Crystal	Case	Functional	Remark	Shortest Ta-Rh contact [angstrom]	min. Ta-Ta interatomic distance, d_min [angstrom]	QTAIM (Bader) atomic charge of the Ta solute [e]	Extra boundary-normal displacement of the grains compared with the clean boundary (positive = expansion) [angstrom]
Ta solute at the fcc Rh Σ3 (112)[1-10] STGB	sitting substitutionally on Rh positions, solute excess counted as 5.65 solute atoms per nm²	DFT-r2SCAN	the solute's site lies off the boundary plane	2.68	2.69	1.36	0.10